Computed values

With BEEF-vdW, on RPBE's structures, we obtain for the (100) surface of TbNi4In [F-43m] a BEEF-vdW oxygen adsorption energy E_ads of -0.74 eV.